r2SCAN+rVV10 predicts that the reaction O-H* + O-Hf(NMe2)3* → (O)2Hf(NMe2)2* + HNMe2 (later ligand exchange; following O-H* + Hf(NMe2)4 → O-Hf(NMe2)3* + HNMe2; the grafted Hf is bonded to two O and one OH of the surface) on m-ZrO2(001) surface hydroxylated with 7.5 bridge-bonded OH per nm² (1.07 nm² surface cell) (remark: not checked against measurements) has a reaction energy (to the separated products, at the best site found) of 0.58 eV.

r2SCAN on r2SCAN+rVV10 geometries gives a C atom (bonded to 2 H and 2 C; one of 2 alike) of intact adsorbed trimethyl(pyrrolidino)silane on adsorbate-free Ru (0001) facet (surface coverage 0.99 nm⁻²) a Bader charge of C (ground state) of 0.01 e.

HSE06 (partly with r2SCAN force constants) + T-matrix and Boltzmann transport predicts that a vacancy on O's site in ZnInGaO4 (space group R3m) (1 × 10²⁰ cm⁻³ defects of charge +2 on oxygen sites surrounded by 3 Ga and 1 Zn, ordered structural model, phonon scattering by carriers ignored, mean over crystal directions) (remark: the same calculation in r2SCAN missed its lab check on dopants that give free carriers; the defect's scattering is probably a little low; the change in the bonds probably reaches beyond the atoms calculated; the real, disordered material conducts heat much less well; a lower structure may have been missed; this charge state may not be the stable one) has a lattice thermal conductivity at 300 K (free paths limited by boundaries to 20 nm) of 4.91 W/(m K), a lattice thermal conductivity at 300 K (free paths limited by boundaries to 100 nm) of 8.38 W/(m K) and a lattice thermal conductivity at 300 K (free paths limited by boundaries to 1000 nm) of 14.1 W/(m K).

DFT (r2SCAN) gives P_Si-F_i in alpha-quartz SiO2 (space group P3221) (charge +1, C1 symmetry, atom: the defect's F, with 1 Si as neighbours) an on-site force constant (stiffest axis, with all other atoms held) of 27.3 eV/Å², an on-site force constant (middle axis, with all other atoms held) of 4.99 eV/Å² and an on-site force constant (softest axis, with all other atoms held) of 3.96 eV/Å².

r2SCAN on HSE06 geometries gives In_Si-V_Si in Si (charge 0, spin 1/2, about C2h symmetry, nucleus: Si with 3 Si at 2.34 to 2.39 Å and 1 In at 2.86 Å, 3.81 Å from the atom with the most spin, mean of 4 alike) (remark: sensitive to the k-mesh; rough, as it's sensitive to the k-mesh; the isotropic part lacks core polarization) an isotropic ²⁹Si hyperfine coupling a of -47.6 MHz and an axial ²⁹Si hyperfine coupling b (A∥ = a + 2b) of -6.23 MHz.

LAK ΔSCF on r2SCAN geometries predicts that an In atom (with a share of the trapped electrons; neighbours O at 2.14, 2.20, 2.26, 2.26 and 2.40 Å; nearest metal Zn at 2.85 Å; 2.25 Å from the defect) at an O vacancy (charge 0; the missing O was bonded to 2 In, 1 Ga and 1 Zn; nearest metals Zn at 1.4 Å, In at 2.3 Å, In at 2.4 Å, Ga at 2.4 Å and Zn at 3.5 Å) in amorphous oxide with a metal composition of In:Ga:Zn = 2:1:1 (remark: not checked against measurements; a learned potential made the glass; it may ionize in a larger cell) has a core-level In 3d binding-energy shift (relative to its element's mean in the defect-free film) of -0.93 eV.

rev-vdW-DF2//r2SCAN+rVV10 gives the reaction N-H* + SiHCl3 → N-SiCl3* + H2 (first ligand exchange) on β-Si3N4(0001) with 6.0 NH2 and 6.0 NH per nm² (1.50 nm² cell) (remark: r2SCAN+rVV10 missed its lab check on barriers) an activation barrier (from the adsorbed state) of 1.22 eV, a transition-state energy (relative to the separated reactants) of 0.67 eV, a reverse barrier (from the adsorbed products) of 1.81 eV and an overall barrier (largest rise from any state to a later one, desorption included) of 1.22 eV.

HISS predicts that the point defect Mo_i in monoclinic HfO2 (μ_tot(q = +5) = 1 μB, μ_tot(q = +4) = 2 μB) (remark: the spin is unsure; an unsure charge correction; this method missed its lab check) has a transition level above valence band (+5/+4) of 1.59 eV and a transition level below conduction band (+5/+4) of 4.99 eV.

detailed balance with unit sticking on optB88-vdW//rev-vdW-DF2 predicts that Al(CH3CH(CH2)CH3)F2 adspecies on the (110) surface of Al/Ni-terminated NiAl (remark: the same calculation in rev-vdW-DF2 missed its lab check on binding energies) has a log10 of the desorption rate constant in s⁻¹ (200 °C) of -2.6, a log10 of the desorption rate constant in s⁻¹ (300 °C) of 1.0 and a log10 of the desorption rate constant in s⁻¹ (400 °C) of 3.5.

LAK on r2SCAN geometries predicts that SnO2 (P42/mnm) doped on the O site at an atomic ratio Se/(Se+O) of 2.08% (1.1×10²¹ cm⁻³) (periodic array of neutral dopants, at the undoped r2SCAN lattice, site symmetry m, no spin-orbit coupling) (remark: not checked against measurements; another form is close in energy, and other methods may prefer it) has a dopant scattering potential for electrons (rms matrix element times cell volume, between states 0.65 Å⁻¹ apart and 1.50 eV from the band edge) of 38 eV Å³.

rev-vdW-DF2//r2SCAN+rVV10 gives the reaction MoO2Cl2 → MoOCl2* + O* at a full inhibitor layer of 1-hexyne (bound by BuCCH → C6H9* + ½ H2; 5.9 per nm²) on bare (110) face of molybdenum (1.54 nm² supercell) (remark: not checked against measurements; from a constrained structure, not a true saddle; the inhibitors move aside, over an unknown barrier; the top may be a constrained point on the way into the layer) a transition-state energy (relative to the separated reactants) of 2.37 eV and a shift of the transition-state energy by the inhibitor (inhibited less uninhibited surface, each at its best site) of 7.01 eV.

r2SCAN+rVV10//rev-vdW-DF2 gives the reaction Cu(Me-amd)* + H* → Cu* + HMe-amd* on Cu(111) (HMe-amd: N,N'-dimethylacetamidine, Me-amd: N,N'-dimethylacetamidinate) (remark: this method puts whole depositions too far uphill) a reaction energy (each species adsorbed separately) of 0.33 eV.